{"compound": "clean m-HfO2(001)", "system": "surface Hf atom (bonded to 6 O and H; 1.2 Å below the adsorbate-free surface's top heavy atom) beside reacted B2H6 (split into BH2 (on Hf and O) and BH4 (on Hf)), surface concentration Γ = 0.95 nm⁻²", "method": "PBEsol ΔSCF on r²SCAN+rVV10 geometries", "remark": "its lab check passed, but had no case like this; the surface is metastable, as it has a lower form; its calibration, in a metal, may not carry over; other products may be lower; less sure for a transition metal in a compound", "core-level Hf 4f7/2 binding energy (from the vacuum level of the adsorbate-free surface, calibrated to one measured line) [eV]": 21.98}